DFT results

We ran r2SCAN+U fit to orders on clinopyroxene CaCoSi2O6 (transition: Néel) and found that its T_N^MF (total-energy mapping) is 28 K, its Curie–Weiss temperature Θ_CW from exchange parameters fitted to magnetic orderings is 13 K, its spin-wave bandwidth (total-energy mapping method) is 8 meV and its spin-wave speed c from a spin model fitted to the energies of magnetic orderings is 0.90 km/s.